DFT results

[HSE06] KCNSe (P2₁/c, No. 14), cesium incorporated on the potassium sublattice (Cs_K), 1 in 8: a-axis length = 4.691 angstrom, cell length b = 7.881 angstrom, c-axis length = 12.16 angstrom, average distance from the impurity site to the 3 nearest atoms = 3.258 angstrom, change in average atomic volume = 2.558 %
[PBEsol] ZrFe₃B₂ (P6/mmm, No. 191), sulfur incorporated on the boron sublattice (S_B), 1 in 12: a-axis length = 4.848 angstrom, c-axis length = 3.064 angstrom, average distance from the impurity site to the 6 nearest atoms = 2.149 angstrom, change in average atomic volume = 1.294 %
[r2SCAN] Mg₃TiTa₃N₈ (R3̄m, No. 166): a-axis length = 6.097 angstrom, c-axis length = 15.23 angstrom
[r2SCAN] Ba₂HfZrO₆ (Fm3̄m, No. 225), strontium incorporated on the barium sublattice (Sr_Ba), 1 in 8: a-axis length = 8.356 angstrom, average distance from the impurity site to the 12 nearest atoms = 2.928 angstrom, change in average atomic volume = -0.502 %